DFT results

DFT-PBE run on WHfO5 (P-1) finished: theoretical density = 8.32 g/cm³, E_coh = 7.03 eV atom⁻¹
DFT-PBE run on CrF2 (C2/m) finished: theoretical density = 3.67 g/cm³, energy relative to competing phases = 129 meV per atom, E_coh = 4.37 eV atom⁻¹ [measured: CrF2 (P21/c): density 3.79 g/cm³ (298 K), cohesive energy 4.75 eV per atom (heats of formation)]
DFT-PBE run on SnSc6B10 (P-6m2), spin-unpolarized finished: theoretical density = 4.22 g/cm³, E_coh = 6.12 eV atom⁻¹, DOS at the Fermi level = 0.40 per eV per atom
DFT-r2SCAN run on LuNi2IrB2 (Cmmm) finished: theoretical density = 12.16 g/cm³, E_coh = 6.15 eV atom⁻¹, DOS at the Fermi level = 0.39 per eV per atom
DFT-r2SCAN run on ReK2OF4 (P4/mmm) finished: theoretical density = 4.32 g/cm³, energy relative to competing phases = 45 meV per atom, E_coh = 4.51 eV atom⁻¹
DFT-r2SCAN run on K2PbO3 (Cmc21) finished: theoretical density = 4.98 g/cm³, energy relative to competing phases = 29 meV per atom, E_coh = 3.55 eV atom⁻¹
DFT-PBE run on In4Pd5Tm (R-3m) finished: theoretical density = 10.42 g/cm³, energy relative to competing phases = 6 meV per atom, DOS at the Fermi level = 0.36 per eV per atom
DFT-r2SCAN run on Al3BC (P63/mmc) finished: theoretical density = 2.85 g/cm³, energy relative to competing phases = -68 meV per atom, E_coh = 5.11 eV atom⁻¹
DFT-r2SCAN run on 1T-MnS2 (P-3m1) finished: theoretical density = 3.38 g/cm³, energy relative to competing phases = -35 meV per atom, E_coh = 3.83 eV atom⁻¹ [measured: MnS2 (Pa-3): density 3.46 g/cm³]
DFT-r2SCAN run on In3Np (Pm-3m) finished: theoretical density = 9.68 g/cm³
r²SCAN+U+rVV10 run on alpha-TeO2 (P41212) finished: theoretical density = 6.06 g/cm³ [measured: density 5.99 g/cm³ (tetragonal, 298 K, X-ray density)]
r²SCAN+rVV10 run on Sr4OBr6 (P63mc) finished: theoretical density = 4.46 g/cm³, energy relative to competing phases = -48 meV per atom, E_coh = 4.37 eV atom⁻¹ [measured: density 4.47 g/cm³ (hexagonal, X-ray density)]